compound & symmetry & case & method & result \\
\hline
LiBC4N4 & P-43m & Ga substituting for B, 1 in 4 & revPBE0 & calculated largest gap near E$_F$ 8.730 eV; calculated ε(lowest unoccupied) − ε(highest occupied) 8.730 eV \\
YFBr$_2$ & - & neutral Br-site vacancy in a sheet, 36-atom cell & HSE06 & calculated largest gap near E$_F$ 4.197 eV; calculated ε(lowest unoccupied) − ε(highest occupied) 0.743 eV; net spin magnetic moment per cell 1 μ_B; largest atomic spin magnetic moment 0.182 μ_B \\